First-principles data

* reaction Mo(CH2CHCH2)Cp(CO)2* → Mo(CH2CHCH2)(CO)2* + (Cp)* on Mo(110) precovered with 2.9 CH2CHCH2 per nm², slab cell with a surface area of 1.75 nm²: harmonic transition-state theory on rev-vdW-DF2 (remark: this method missed its lab check on clean surfaces' barriers; the layer rearranges into a higher form than its reference, and a lower one may exist; the search may have missed a lower arrangement of the layer; a lower path may have been missed; only an estimate, as no saddle converged; may be too fast, as any rise to the separated fragments isn't counted; DFT didn't follow the whole path) decadic logarithm of the reactive sticking coefficient at 300 °C in the absence of blocking by the layer -8.0
* Si(110) slab with H atoms on the remaining surface sites, band of the symmetric Ge-H stretch of GeH3 bonded to Si (one mode per cell) at the reacting site after the step GeH4(g) → GeH3* + H* (at two bonded surface atoms (bare Si and bare Si)), 1.3 nm² per periodic cell: r²SCAN+rVV10 (remark: the product may have lower forms) average bond length for the stretching mode 1.532 Å, longitudinal interatomic force constant (Cartesian IFC) of the bond 15.5 eV/Å²
* fourth transition state in the aqueous cleavage of the Si-O bond of Si(OSiH3)2(OH)-OSiH3 (a cluster model of SiO2) by water, 3 further explicit waters, in pure water, associative path; at this point: Si-O breaks: ωB97M-V/SMD//B3LYP-D4 Wiberg bond index of the Si–O bond to the leaving group 0.20, IAO charge on the central Si atom 1.91 e, IAO partial charge of the leaving oxygen atom -0.87 e
* gas-phase reaction Nb(NEtMe)5 + NH3 → Nb(NH2)(NEtMe)4 + HNEtMe: PBE0-D3(BJ) size of the imaginary frequency along the reaction coordinate at the transition state 1249 cm-1, breaking N-H bond length in the transition state 1.242 Å, breaking Nb-N bond length in the transition state 2.345 Å, d(N-H) of the forming bond in the transition state 1.344 Å, d(Nb-N) of the forming bond in the transition state 2.279 Å
* a-InGaZnO₄ (cooling rate 270 K/ps), H atom (of a hydroxyl; nearest O at 1.000 and 1.62 Å; its O has Zn at 1.98 Å (which has 4 O), Zn at 2.03 Å (4 O), In at 2.31 Å (4 O)) at interstitial H (charge -1; as a hydroxyl; nearest metals Zn at 2.5 Å, Ga at 2.6 Å, Zn at 2.6 Å, Ga at 2.8 Å and In at 2.8 Å): LAK on r²SCAN geometries (remark: such values missed their lab check, which had only other elements; a learned potential made the glass; it may ionize in a larger cell; metals trap two of the electrons, and in HSE06 such forms are almost never as stable as charge +1) ²H C_Q 0.188 MHz, EFG asymmetry parameter η 0.05
* gas-phase reaction TaCl4(Me-amd) → TaCl4 + Me-amd, Me-amd: N,N'-dimethylacetamidinato: a collision-limit estimate on CCSD(T)//PBE0-D3(BJ) (remark: not checked against measurements; the program warned about an electronic state) log10 of the upper limit to the high-pressure-limit rate constant (s⁻¹) at 200 °C -25.8, log10 of the upper limit to the high-pressure-limit rate constant (s⁻¹) at 300 °C -17.8, log10 of the upper limit to the high-pressure-limit rate constant (s⁻¹) at 400 °C -12.2
* amorphous In-Ga-Zn oxide (In:Ga:Zn = 1:3:6), Zn atom (bonded to 4 O; to 5 O without the defect; 2.01 Å from the defect) at an O vacancy (charge 0; the missing O was bonded to 1 Ga and 3 Zn; nearest metals Zn at 1.5 Å, Ga at 1.5 Å, Zn at 2.0 Å, Zn at 2.3 Å and Zn at 3.4 Å): LAK on r²SCAN geometries (remark: such values missed their lab check; a learned potential made the glass) ⁶⁷Zn quadrupolar coupling constant C_Q 31.9 MHz
* gas-phase dissociation GaMe2(hfac)⁺ → GaMe(hfac) + CH3⁺, hfac: hexafluoroacetylacetonato: ωB97M-V//ωB97X-D3(BJ) (remark: not checked against measurements) energy of dissociation at 0 K 3.71 eV